{"formula": "the gas-phase reaction Sc(OEt)3 → Sc(OEt)2 + OEt", "xc": "CCSD(T)//PBE0-D3(BJ)", "remark": "not checked against measurements", "bond dissociation enthalpy at 298 K [kJ/mol]": 487.3}
{"formula": "gas-phase reaction Sn(OH)2 → Sn(OH) + OH", "xc": "r²SCAN-D4//PBE0-D3(BJ)", "remark": "not checked against measurements", "bond dissociation enthalpy at 298 K [kJ/mol]": 396.4}
{"formula": "gas-phase reaction Si(nPr)4 → Si(nPr)3 + nPr", "xc": "r²SCAN-D4//PBE0-D3(BJ)", "bond dissociation enthalpy at 298 K [kJ/mol]": 335.9}
{"formula": "gas-phase reaction SiH3Et → SiH2Et + H", "xc": "CCSD(T)//PBE0-D3(BJ)", "bond dissociation enthalpy at 298 K [kJ/mol]": 386.9}
{"formula": "gas-phase reaction Zr(NMe2)4 → Zr(NMe2)3 + NMe2", "xc": "r²SCAN-D4//PBE0-D3(BJ)", "remark": "not checked against measurements", "bond dissociation enthalpy at 298 K [kJ/mol]": 339.1}
{"formula": "gas-phase reaction SeMe(OH) → SeMe + OH", "xc": "ωB97M(2)//PBE0-D3(BJ)", "remark": "not checked against measurements", "bond dissociation enthalpy at 298 K [kJ/mol]": 271.6}
{"formula": "the gas-phase reaction TaFCl4 → TaCl4 + F", "xc": "ωB97M(2)//PBE0-D3(BJ)", "bond dissociation enthalpy at 298 K [kJ/mol]": 515.9}
{"formula": "gas-phase reaction BMe2(NC4H8) → BMe2 + NC4H8", "case": "NC4H8: pyrrolidino", "xc": "r²SCAN-D4//PBE0-D3(BJ)", "remark": "not checked against measurements", "bond dissociation enthalpy at 298 K [kJ/mol]": 477.4}
{"formula": "the gas-phase reaction NbF5(NMe3) → NbF5 + NMe3", "xc": "PBE0-D3(BJ)", "remark": "not checked against measurements", "bond dissociation enthalpy at 298 K [kJ/mol]": 114.4, "ΔS of reaction at T = 298 K and p = 1 bar [J/(mol K)]": 160}
{"formula": "gas-phase reaction BCl2(OEt) → BCl(OEt) + Cl", "xc": "r²SCAN-D4//PBE0-D3(BJ)", "remark": "not checked against measurements", "bond dissociation enthalpy at 298 K [kJ/mol]": 489.2}
{"formula": "gas-phase reaction Y(iPr-amd)3 → Y(iPr-amd)2 + iPr-amd", "case": "iPr-amd: N,N'-diisopropylacetamidinato", "xc": "ωB97M-V//PBE0-D3(BJ)", "remark": "not checked against measurements; the functionals disagree widely", "bond dissociation enthalpy at 298 K [kJ/mol]": 517.9, "Gibbs free energy of reaction at 298 K and 1 bar [kJ/mol]": 448, "Gibbs free energy of reaction at 500 K and 1 bar [kJ/mol]": 399, "Gibbs free energy of reaction at 700 K and 1 bar [kJ/mol]": 350}
{"formula": "the gas-phase reaction TeCl(NMe2) → TeCl + NMe2", "xc": "r²SCAN-D4//PBE0-D3(BJ)", "remark": "not checked against measurements; spin-orbit coupling is treated only roughly", "bond dissociation enthalpy at 298 K [kJ/mol]": 176.9}
{"formula": "gas-phase reaction AsH2(NCO) → AsH2 + NCO", "xc": "ωB97M(2)//PBE0-D3(BJ)", "remark": "not checked against measurements", "bond dissociation enthalpy at 298 K [kJ/mol]": 315.7}
{"formula": "gas-phase reaction MgPhCl → MgCl + Ph", "xc": "CCSD(T)//PBE0-D3(BJ)", "remark": "not checked against measurements", "bond dissociation enthalpy at 298 K [kJ/mol]": 304.5}
{"formula": "gas-phase reaction B(NH2)(NMe2)2 → B(NH2)(NMe2) + NMe2", "xc": "PBE0-D3(BJ)", "remark": "not checked against measurements", "bond dissociation enthalpy at 298 K [kJ/mol]": 437.5, "ΔS of reaction at T = 298 K and p = 1 bar [J/(mol K)]": 205}
{"formula": "gas-phase reaction TiCl3(SH) → TiCl3 + SH", "xc": "CCSD(T)//PBE0-D3(BJ)", "remark": "not checked against measurements", "bond dissociation enthalpy at 298 K [kJ/mol]": 274.2}
{"formula": "gas-phase reaction NbCl4(NCO) → NbCl4 + NCO", "xc": "ωB97M-V//PBE0-D3(BJ)", "remark": "not checked against measurements", "bond dissociation enthalpy at 298 K [kJ/mol]": 287.4, "Gibbs free energy of reaction at 298 K and 1 bar [kJ/mol]": 235, "Gibbs free energy of reaction at 500 K and 1 bar [kJ/mol]": 198, "Gibbs free energy of reaction at 700 K and 1 bar [kJ/mol]": 162}
{"formula": "gas-phase reaction InH2(NH2) → InH2 + NH2", "xc": "r²SCAN-D4//PBE0-D3(BJ)", "remark": "not checked against measurements", "bond dissociation enthalpy at 298 K [kJ/mol]": 305.1}
{"formula": "the gas-phase reaction GeH3(NMe2) → GeH2(NMe2) + H", "xc": "ωB97M-V//PBE0-D3(BJ)", "bond dissociation enthalpy at 298 K [kJ/mol]": 329.4, "Gibbs free energy of reaction at 298 K and 1 bar [kJ/mol]": 294, "Gibbs free energy of reaction at 500 K and 1 bar [kJ/mol]": 270, "Gibbs free energy of reaction at 700 K and 1 bar [kJ/mol]": 244}
{"formula": "gas-phase reaction Pb(OtBu)2 → Pb(OtBu) + OtBu", "xc": "ωB97M(2)//PBE0-D3(BJ)", "remark": "not checked against measurements", "bond dissociation enthalpy at 298 K [kJ/mol]": 284.9}
{"formula": "gas-phase reaction AuF → Au + F", "xc": "ωB97M-V//PBE0-D3(BJ)", "remark": "not checked against measurements", "bond dissociation enthalpy at 298 K [kJ/mol]": 298.9, "Gibbs free energy of reaction at 298 K and 1 bar [kJ/mol]": 270, "Gibbs free energy of reaction at 500 K and 1 bar [kJ/mol]": 250, "Gibbs free energy of reaction at 700 K and 1 bar [kJ/mol]": 229}
{"formula": "the gas-phase reaction InH3(NHMe2) → InH3 + HNMe2", "xc": "r²SCAN-D4//PBE0-D3(BJ)", "remark": "this method missed its lab check", "bond dissociation enthalpy at 298 K [kJ/mol]": 91.3}
{"formula": "gas-phase reaction Co(CO)3(NO) → Co(CO)3 + NO", "xc": "r²SCAN-D4//PBE0-D3(BJ)", "remark": "not checked against measurements; the functionals disagree widely; the program warned about an electronic state", "bond dissociation enthalpy at 298 K [kJ/mol]": 264.5}
{"formula": "gas-phase reaction BMe3(NMe3) → BMe3 + NMe3", "xc": "ωB97M-V//PBE0-D3(BJ)", "remark": "this method missed its lab check", "bond dissociation enthalpy at 298 K [kJ/mol]": 70.2, "Gibbs free energy of reaction at 298 K and 1 bar [kJ/mol]": 9, "Gibbs free energy of reaction at 500 K and 1 bar [kJ/mol]": -30, "Gibbs free energy of reaction at 700 K and 1 bar [kJ/mol]": -67}
{"formula": "gas-phase reaction WCl5(SMe2) → WCl5 + Me2S", "xc": "ωB97M-V//PBE0-D3(BJ)", "remark": "this method missed its lab check; spin-orbit coupling is treated only roughly", "bond dissociation enthalpy at 298 K [kJ/mol]": 92.0, "Gibbs free energy of reaction at 298 K and 1 bar [kJ/mol]": 42, "Gibbs free energy of reaction at 500 K and 1 bar [kJ/mol]": 8, "Gibbs free energy of reaction at 700 K and 1 bar [kJ/mol]": -24}
{"formula": "the gas-phase reaction BiMe2(SMe) → BiMe2 + SMe", "xc": "ωB97M(2)//PBE0-D3(BJ)", "remark": "not checked against measurements", "bond dissociation enthalpy at 298 K [kJ/mol]": 225.7}
{"formula": "the gas-phase reaction Ir(iPr-fmd)3 → Ir(iPr-fmd)2 + iPr-fmd", "case": "iPr-fmd: N,N'-diisopropylformamidinato", "xc": "PBE0-D3(BJ)", "remark": "not checked against measurements", "bond dissociation enthalpy at 298 K [kJ/mol]": 277.5, "ΔS of reaction at T = 298 K and p = 1 bar [J/(mol K)]": 257}
{"formula": "gas-phase reaction SCl → S + Cl", "xc": "ωB97M(2)//PBE0-D3(BJ)", "remark": "not checked against measurements", "bond dissociation enthalpy at 298 K [kJ/mol]": 277.5}
{"formula": "the gas-phase reaction NbCl4(NMe2) → NbCl4 + NMe2", "xc": "ωB97M(2)//PBE0-D3(BJ)", "remark": "not checked against measurements", "bond dissociation enthalpy at 298 K [kJ/mol]": 255.3}
{"formula": "gas-phase reaction Mg(acac)2(PMe3) → Mg(acac)2 + PMe3", "case": "acac: acetylacetonato", "xc": "ωB97M-V//PBE0-D3(BJ)", "remark": "not checked against measurements", "bond dissociation enthalpy at 298 K [kJ/mol]": 36.2, "Gibbs free energy of reaction at 298 K and 1 bar [kJ/mol]": -5, "Gibbs free energy of reaction at 500 K and 1 bar [kJ/mol]": -36, "Gibbs free energy of reaction at 700 K and 1 bar [kJ/mol]": -68}
{"formula": "the gas-phase reaction PbMe → Pb + Me", "xc": "PBE0-D3(BJ)", "remark": "spin-orbit coupling is treated only roughly", "bond dissociation enthalpy at 298 K [kJ/mol]": 142.3, "ΔS of reaction at T = 298 K and p = 1 bar [J/(mol K)]": 98}
{"formula": "gas-phase reaction GeF4(C2H4) → GeF4 + C2H4", "xc": "PBE0-D3(BJ)", "remark": "not checked against measurements; a ligand is only loosely held", "bond dissociation enthalpy at 298 K [kJ/mol]": 8.8, "ΔS of reaction at T = 298 K and p = 1 bar [J/(mol K)]": 100}